Calculated properties

DFT (r2SCAN) run on SrCaPt intermetallic (space group Pnma, #62), (001) facet, top layer Sr, then Pt finished: workfunction = 2.53 eV
DFT (r2SCAN) run on praseodymium palladium silicide (PrPd2Si2) (space group I4/mmm, #139), (001) facet, top layer half a layer of Pr, then Si finished: workfunction = 2.46 eV
DFT (r2SCAN) run on ScMg2Rh intermetallic (space group I4/mmm, #139), (101) facet, top layer Mg, then Sc finished: workfunction = 3.58 eV
DFT (r2SCAN) run on gadolinium cobalt silicide (GdCoSi3) (space group I4mm, #107), (101) facet, top layer Si, then Si and Co finished: workfunction = 4.77 eV